Computed values

Calculations on AgBr (F-43m) with the relaxation of a second structure type (r2SCAN) yield a theoretical change of the functional's gap to the rock-salt form of -0.24 eV and a change of volume to the rock-salt form of -20.5 %.